Computed values

With WC, we obtain for La<sub>2</sub>CoNiSe<sub>6</sub> (R-3) a density of states within about 0.4 eV of the Fermi energy of 0.696 states/eV per atom.